Computed values

r2SCAN predicts that Ag2SiO3 [P212121] has a frequency of the strongest IR mode of 936 cm^-1, a highest infrared intensity among the vibrational modes of 500 km/mol, a sum of infrared (IR) band intensities of 3316 km/mol and a highest polar LO phonon frequency of 1032 cm^-1.
HSE06 + SOC gives free holes in CCa4N4 [Pnma] a thermopower at 900 K for a doping level of 1e+18 cm⁻³ of 794 uV/K, a thermopower at 900 K for a doping level of 1e+19 cm⁻³ of 595 uV/K, a thermopower at 900 K for a doping level of 1e+20 cm⁻³ of 397 uV/K and a thermopower at 900 K for a doping level of 1e+21 cm⁻³ of 199 uV/K.
HSE06 + SOC predicts that free holes in Ga4LiY [P-6m2] has a thermopower at 900 K for a doping level of 1e+18 cm⁻³ of -33 uV/K, a thermopower at 900 K for a doping level of 1e+19 cm⁻³ of -32 uV/K, a thermopower at 900 K for a doping level of 1e+20 cm⁻³ of -25 uV/K and a thermopower at 900 K for a doping level of 1e+21 cm⁻³ of 40 uV/K.
r2SCAN gives PbFCl-type ClOSm a √⟨u²⟩ per Cartesian component for Sm at 0 K of 0.032 Å, a √⟨u²⟩ per Cartesian component for O at 0 K of 0.053 Å and a √⟨u²⟩ per Cartesian component for Cl at 0 K of 0.057 Å.
r2SCAN and r2SCAN+rVV10 gives WMoSe4 [P-6m2] (remark: signs depend on the cell's orientation) an ionic Pockels coefficient r22 of -0.02 pm/V.
r2SCAN predicts that O8Se2SrZn [R-3] (absolute temperature 300 K) has a phonon frequency at 50% of cumulative κ_lat (grain size 100 nm) of 60 cm^-1 and a phonon frequency at 90% of cumulative κ_lat (grain size 100 nm) of 240 cm^-1.
r2SCAN gives GaLi5O4 [Pbca] (absolute temperature 600 K) a lattice heat conductivity of 3.2 W m⁻¹ K⁻¹, an isotopically pure κ_ph of 3.2 W m⁻¹ K⁻¹, a lattice thermal conductivity of a polycrystal with 100 nm grains of 2.7 W m⁻¹ K⁻¹, a lattice heat diffusivity of 0.81 mm²/s, a C_V per unit volume of 4.01 MJ/(m³ K) and a heat-capacity-weighted phonon–phonon linewidth in per cent of frequency of 5.7.
r2SCAN and r2SCAN+rVV10 predicts that As3Ba3NbO [Pnma] has a low-frequency dielectric constant of 13.7.
r2SCAN predicts that MgNb4O10 [P1] (absolute temperature 300 K) has a phonon frequency at 50% of cumulative κ_lat (grain size 100 nm) of 84 cm^-1 and a phonon frequency at 90% of cumulative κ_lat (grain size 100 nm) of 241 cm^-1.
r2SCAN+U gives Sc2VMoO6 [R3] (at 300 K) a lattice heat conductivity of 14 W m⁻¹ K⁻¹, an isotopically pure κ_ph of 14 W m⁻¹ K⁻¹, a lattice thermal conductivity of a polycrystal with 100 nm grains of 8.0 W m⁻¹ K⁻¹, a lattice heat diffusivity of 4.9 mm²/s, a C_V per unit volume of 2.79 MJ/(m³ K) and a heat-capacity-weighted phonon–phonon linewidth in per cent of frequency of 1.2.
r2SCAN+U and HSE06 gives rutile MnF2 [P42/mnm] a frequency of the strongest IR mode of 358 cm^-1, a highest infrared intensity among the vibrational modes of 340 km/mol, a sum of infrared (IR) band intensities of 755 km/mol and a highest polar LO phonon frequency of 495 cm^-1.
r2SCAN + SOC gives free holes in LiSi [I4_1/a] (remark: The undoped crystal's own electrons and holes change the coefficient by 10 μV/K or more up to 10¹⁹ per cm³ at 300 K, up to 10²⁰ at 600 K and up to 10²⁰ at 900 K, and the second set's often at heavier doping and lower temperature too. Those values, of which some even have their sign reversed, hang on the gap, and on giving electrons and holes the same relaxation time. r2SCAN usually makes a gap too narrow. HSE06 gives these bands a gap of 0.23 eV) a thermopower at 900 K for a doping level of 1e+18 cm⁻³ of -25 uV/K, a thermopower at 900 K for a doping level of 1e+19 cm⁻³ of -10 uV/K, a thermopower at 900 K for a doping level of 1e+20 cm⁻³ of 107 uV/K and a thermopower at 900 K for a doping level of 1e+21 cm⁻³ of 104 uV/K.
r2SCAN gives Pd4Se [P-42_1c] a percent change in lattice parameter a per 1% change in volume of 0.32 and a relative change in cell parameter c (%) for a relative volume change of 1% of 0.37.
r2SCAN + SOC gives Cu2InAlSe3S [P1] (remark: The undoped crystal's own electrons and holes change the coefficient by 10 μV/K or more up to 10¹⁹ per cm³ at 900 K, and the second set's often at heavier doping and lower temperature too. Those values hang on the gap, and on giving electrons and holes the same relaxation time. r2SCAN usually makes a gap too narrow. HSE06 gives these bands a gap of 1.55 eV) an undoped thermopower at 600 K with ∇T along the direction of best electrical conduction of -467 uV/K, an undoped thermopower at 900 K with ∇T along the direction of best electrical conduction of -330 uV/K, an undoped Seebeck coefficient along the second-best conducting direction at 600 K of -515 uV/K, an undoped Seebeck coefficient along the second-best conducting direction at 900 K of -340 uV/K, a Seebeck coefficient S of the undoped material at 600 K along the principal axis of lowest conductivity of -521 uV/K and a Seebeck coefficient S of the undoped material at 900 K along the principal axis of lowest conductivity of -328 uV/K.
r2SCAN+U and HSE06 gives pseudobrookite Fe2O5Ti a high-frequency dielectric constant ε_∞ of 5.16, a vibrational part of the static dielectric constant of 17.2, a refractive index of 2.27, an optical anisotropy Δn of 0.044, a R (below E_g) of 0.151 and a clamped-ion polarisability of 12.7 Å³ per formula unit. Experimentally, it has a refractive index of 2.39 (pseudobrookite, at 589 nm).
r2SCAN+U gives BaCo(SeO3)2 [Pnma] a net spin moment of 0.00 μB per atom.
HSE06 + SOC gives free holes in AsLi3 [P6_3/mmc] a peak thermoelectric power factor per relaxation time at 300 K for a thermopower magnitude of 100 μV/K or more of 4.3 ×10¹⁰ W/(m K² s) and a peak thermoelectric power factor per relaxation time at 600 K for a thermopower magnitude of 100 μV/K or more of 23 ×10¹⁰ W/(m K² s).
r2SCAN gives Bi2BrO4Y [P4/mmm] (absolute temperature 600 K) a phonon frequency at 50% of cumulative κ_lat (grain size 100 nm) of 69 cm^-1 and a phonon frequency at 90% of cumulative κ_lat (grain size 100 nm) of 331 cm^-1.
r2SCAN + SOC gives electrons in the conduction band of AgIn5S4Se4 [P-42m] (remark: The undoped crystal's own electrons and holes change the coefficient by 10 μV/K or more up to 10¹⁸ per cm³ at 900 K, and the second set's often at heavier doping and lower temperature too. Those values hang on the gap, and on giving electrons and holes the same relaxation time. r2SCAN usually makes a gap too narrow. HSE06 gives these bands a gap of 1.21 eV) a thermopower at 900 K for a doping level of 1e+18 cm⁻³ of -289 uV/K, a thermopower at 900 K for a doping level of 1e+19 cm⁻³ of -225 uV/K and a thermopower at 900 K for a doping level of 1e+20 cm⁻³ of -87 uV/K.
r2SCAN+U gives LuO3Ti perovskite (absolute temperature 600 K) a median phonon MFP for thermal transport of 10 nm, a median velocity of the phonons responsible for heat conduction of 2.6 km s⁻¹ and a median relaxation time of heat-carrying phonons of 4.2 ps.
r2SCAN predicts that Al2S4Te [I4/m] (absolute temperature 300 K) has a lattice heat conductivity of 6.6 W m⁻¹ K⁻¹, an isotopically pure κ_ph of 6.7 W m⁻¹ K⁻¹, a lattice thermal conductivity of a polycrystal with 100 nm grains of 3.9 W m⁻¹ K⁻¹, a lattice heat diffusivity of 4.4 mm²/s, a C_V per unit volume of 1.50 MJ/(m³ K) and a heat-capacity-weighted phonon–phonon linewidth in per cent of frequency of 1.8.
r2SCAN + SOC gives electrons in the conduction band of Br2F10Ge [P2_1/c] a thermopower at 900 K for a doping level of 1e+18 cm⁻³ of -733 uV/K, a thermopower at 900 K for a doping level of 1e+19 cm⁻³ of -535 uV/K, a thermopower at 900 K for a doping level of 1e+20 cm⁻³ of -337 uV/K and a thermopower at 900 K for a doping level of 1e+21 cm⁻³ of -148 uV/K.
r2SCAN gives BeSe2Zn [Cm] a second-order elastic constant C46 of -2.9 GPa.
r2SCAN + SOC predicts that electrons in Cs2SnI6 [Fm-3m] (remark: The undoped crystal's own electrons and holes change the coefficient by 10 μV/K or more up to 10¹⁸ per cm³ at 300 K, up to 10¹⁹ at 600 K and up to 10¹⁹ at 900 K, and the second set's often at heavier doping and lower temperature too. Those values hang on the gap, and on giving electrons and holes the same relaxation time. r2SCAN usually makes a gap too narrow. HSE06 gives these bands a gap of 0.64 eV) has a thermopower at 300 K for a doping level of 1e+18 cm⁻³ of -304 uV/K, a thermopower at 300 K for a doping level of 1e+19 cm⁻³ of -143 uV/K and a thermopower at 300 K for a doping level of 1e+20 cm⁻³ of -43 uV/K.
r2SCAN and HSE06 gives BaNbO8P2 [C2/m] a low-frequency dielectric constant of 11.2.
r2SCAN+rVV10 gives BaMg2Sb2 [P-3m1] a Ba c-axis RMS displacement at 298 K of 0.104 Å, a square root of the mean-square displacement (MSD) of Ba along an axis normal to c at 298 K of 0.104 Å, a Mg c-axis RMS displacement at 298 K of 0.108 Å, a square root of the mean-square displacement (MSD) of Mg along an axis normal to c at 298 K of 0.112 Å, a Sb c-axis RMS displacement at 298 K of 0.096 Å and a square root of the mean-square displacement (MSD) of Sb along an axis normal to c at 298 K of 0.096 Å.
r2SCAN predicts that LaNbO3(TeO3) [P-1] has a hole polaron coupling constant (Froehlich alpha) of 6.37 and an effective LO phonon energy ħω_LO of 63 meV.
r2SCAN + SOC gives holes in ScSbSe3 [P21/m] (remark: The undoped crystal's own electrons and holes change the coefficient by 10 μV/K or more up to 10¹⁸ per cm³ at 900 K, and the second set's often at heavier doping and lower temperature too. Those values hang on the gap, and on giving electrons and holes the same relaxation time. r2SCAN usually makes a gap too narrow. HSE06 gives these bands a gap of 1.08 eV) a thermopower at 900 K for a doping level of 1e+18 cm⁻³ of 308 uV/K, a thermopower at 900 K for a doping level of 1e+19 cm⁻³ of 367 uV/K, a thermopower at 900 K for a doping level of 1e+20 cm⁻³ of 186 uV/K and a thermopower at 900 K for a doping level of 1e+21 cm⁻³ of 52 uV/K.
r2SCAN gives Al2MgO6Sn [R3] a second-order elastic constant C15 of -1.3 GPa.
r2SCAN predicts that GeRh [Pnma] has a Drude plasma frequency of 4.2 eV, an rms Fermi velocity of 0.47 ×10⁶ m/s, an electron–phonon coupling-weighted log-average phonon energy ħω_log of 11 meV, a λ-weighted rms phonon frequency √⟨ω²⟩ of 16 meV, a λ⟨ω²⟩ of 150 meV² and a phonon energy at which the cumulative electron-phonon coupling λ(ω) reaches half its total of 10 meV.
r2SCAN+U predicts that H4K2Mn3O12P4 [R-3m] (absolute temperature 300 K) has a phononic part of the thermal conductivity for heat flow along the crystallographic a axis of 2.9 W m⁻¹ K⁻¹, a phonon thermal conductivity along b of 2.9 W m⁻¹ K⁻¹ and a κ_L along c of 2.1 W m⁻¹ K⁻¹.
r2SCAN + SOC gives BaCaGe [Pnma] (remark: The undoped crystal's own electrons and holes change the coefficient by 10 μV/K or more up to 10¹⁹ per cm³ at 600 K and up to 10²⁰ at 900 K, and the second set's often at heavier doping and lower temperature too. Those values, of which some even have their sign reversed, hang on the gap, and on giving electrons and holes the same relaxation time. r2SCAN usually makes a gap too narrow. HSE06 gives these bands a gap of 0.68 eV) an undoped c-axis Seebeck coefficient at 300 K of -658 uV/K, an undoped c-axis Seebeck coefficient at 600 K of -375 uV/K and an undoped c-axis Seebeck coefficient at 900 K of -275 uV/K.